Calculated properties

PtSnSe4, 2D sheet, biaxial strain ε_∥ = -2% by DFT-PBEsol -> unit-cell parameter a 3.681 Å, lattice parameter b 6.361 Å, vertical distance between the top and bottom atoms 3.064 Å